Calculated properties

According to DFT (r2SCAN), a neutral C interstitial in YC6 (space group P63/mmc) (42-atom cell, C-rich) (remark: doubtful: it includes the strain energy of another functional's geometry) has a formation energy E_f of 2.4 eV.
At the RPBE level, the neutral Sb vacancy (site 2 of 6) in Al2GaIn3Sb6 (space group Cm, monoclinic) (36-atom cell, from the pure elements) (remark: doubtful: it includes the strain energy of another functional's geometry) shows a formation energy E_f of 1.8 eV.
According to SevenNet-0+D3(BJ) (machine-learned potential), the neutral N vacancy (site 2 of 6) in Al2In2N6ScY (space group P3m1, trigonal) (36-atom cell, from the pure elements) has a formation energy E_f of 1.8 eV.
According to DFT-PBEsol, a neutral S vacancy (site 1 of 3) in Zn4S3Se (space group P3m1) (32-atom cell, from the pure elements) has a formation energy E_f of 3.9 eV.
At the r²SCAN+D3(BJ)-ATM level, a neutral O self-interstitial in Bi2O5S (space group Aem2, orthorhombic) (32-atom cell, from the pure elements) (remark: doubtful: it includes the strain energy of another functional's geometry) shows a formation energy E_f of 1.2 eV.
At the DFT (r2SCAN) level, a neutral N vacancy in ZrN (space group P63/mmc) (36-atom cell, N-rich) shows a formation energy E_f of 3.8 eV.
According to DFT-PBE, the neutral Al vacancy in AlAsGaSb (space group Pmm2, orthorhombic) (32-atom cell, from the pure elements) has a formation energy E_f of 2.6 eV.
According to vdW-DF2, the neutral Sr vacancy in ordered Ba0.5Sr0.5Si2 (space group I-4m2, tetragonal) (30-atom cell, from the pure elements) (remark: doubtful: it includes the strain energy of another functional's geometry) has a formation energy E_f of 2.8 eV.
At the DFT-PBEsol level, the neutral O vacancy (site 3 of 5) in GeIn2O7Si (space group Cm, monoclinic) (33-atom cell, from the pure elements) shows a formation energy E_f of 3.9 eV.
According to MACE-MPA-0 (machine-learned potential), the neutral Se vacancy (site 3 of 6) in a sheet of Bi3SbSe6 (20-atom cell, from the pure elements) has a formation energy E_f of 1.8 eV.
According to AM05, the neutral N vacancy (site 3 of 3) in ordered Sc0.75In0.25N (space group Pmmm, orthorhombic) (32-atom cell, from the pure elements) (remark: doubtful: it includes the strain energy of another functional's geometry) has a formation energy E_f of 2.6 eV.
According to DFT-PBE, neutral antisite Zr on the Hf sublattice in Ba2HfO6Zr (space group Fm-3m, cubic) (40-atom cell, from the pure elements) (remark: doubtful: it includes the strain energy of another functional's geometry) has a formation energy E_f of 0.4 eV.
According to r²SCAN+D3(BJ), the neutral Bi vacancy (next to 6 S) in Bi2S3Sb2Te3 (space group Cm, monoclinic) (30-atom cell, from the pure elements) has a formation energy E_f of 2.6 eV.
According to PBE+D3, a neutral C vacancy in 2H-SiC (space group P63mc) (under +1.5% of biaxial strain in the (0001) plane, 36-atom cell, C-rich) (remark: doubtful: it includes the strain energy of another functional's geometry) has a formation energy E_f of 5.1 eV.
At the revPBE+D3 level, the neutral In vacancy in Cu2GaInO4 (space group P-3m1, trigonal) (32-atom cell, from the pure elements) (remark: doubtful: it includes the strain energy of another functional's geometry) shows a formation energy E_f of 5.8 eV.
According to DFT-PBEsol, a neutral Cl-on-Br antisite in a sheet of Ti2N2ClBr (24-atom cell, from the pure elements) has a formation energy E_f of -0.4 eV.
At the MACE-MPA-0 (machine-learned potential) level, the neutral S vacancy (site 3 of 4) in ordered W0.5Mo0.5S2 (space group P-3m1, trigonal) (36-atom cell, from the pure elements) (remark: doubtful: it includes the strain energy of another functional's geometry) shows a formation energy E_f of 2.4 eV.
At the PET-MAD-S 1.6+D3(BJ) (machine-learned potential) level, the neutral Te vacancy (6-fold site) in a sheet of ordered Sb2S1.5Te1.5 (20-atom cell, from the pure elements) shows a formation energy E_f of 1.3 eV.
At the PBE+D3(BJ) level, the neutral S vacancy (site 2 of 3) in NbS3TeW (space group P3m1, trigonal) (24-atom cell, from the pure elements) shows a formation energy E_f of 2.8 eV.
According to DFT-PBE, the neutral H interstitial in galena (lead monosulfide) (32-atom cell, Pb-rich) has a formation energy E_f of 1.3 eV.
At the DFT (r2SCAN) level, neutral antisite Sn on the Ag sublattice (site 5 of 8) in Ag12SbSn3 (space group Pmm2, orthorhombic) (32-atom cell, from the pure elements) shows a formation energy E_f of 0.9 eV.
At the DFT-PBEsol level, the neutral S vacancy (next to 3 Cd and 1 Zn) in Cd2HgS5Zn2 (space group R3m, rhombohedral) (30-atom cell, from the pure elements) shows a formation energy E_f of 2.5 eV.
According to DFT (r2SCAN), a neutral Cu interstitial in ZnO (space group P42/mnm) (32-atom cell, from the pure elements) has a formation energy E_f of 2.7 eV.
At the DFT (r2SCAN) level, a neutral V vacancy (site 2 of 2) in HfTiV2O8 (space group Cmm2) (24-atom cell, from the pure elements) (remark: doubtful: it includes the strain energy of another functional's geometry) shows a formation energy E_f of 7.8 eV.
According to MACE-MPA-0 (machine-learned potential), a neutral Al self-interstitial in wurtzite aluminium arsenide (space group P63mc, hexagonal) (36-atom cell, Al-rich) has a formation energy E_f of 1.7 eV.
At the DFT-PBE level, neutral antisite W on the Ta sublattice in Al12NbTa2W (space group Pmmm, orthorhombic) (32-atom cell, from the pure elements) (remark: doubtful: it includes the strain energy of another functional's geometry) shows a formation energy E_f of 0.9 eV.
At the DFT-PBEsol level, the neutral Al vacancy (site 1 of 2) in ordered Ga0.2Al0.8P (space group Imm2, orthorhombic) (30-atom cell, from the pure elements) shows a formation energy E_f of 5.1 eV.
According to DFT-PBE, neutral antisite Cu on the Ni sublattice in CoCu4Ni (space group R-3m, rhombohedral) (24-atom cell, from the pure elements) has a formation energy E_f of -0.2 eV.
At the PET-OMAD-S (machine-learned potential) level, a neutral N self-interstitial in CNNb2 (space group P-3m1, trigonal) (36-atom cell, from the pure elements) shows a formation energy E_f of 3.7 eV.
According to DFT-PBEsol, the neutral Cd vacancy (site 1 of 2) in CdMgO3Zn (space group Cm, monoclinic) (36-atom cell, from the pure elements) has a formation energy E_f of 5.0 eV.
According to PBEsol+D3(BJ), neutral antisite Al on the In sublattice in AlGa2InP4 (space group Amm2, orthorhombic) (32-atom cell, from the pure elements) (remark: doubtful: it includes the strain energy of another functional's geometry) has a formation energy E_f of -0.9 eV.
At the DFT (r2SCAN) level, neutral antisite La on the Hf sublattice in Hf2KLaO6 (space group I-42m, tetragonal) (40-atom cell, from the pure elements) shows a formation energy E_f of 5.4 eV.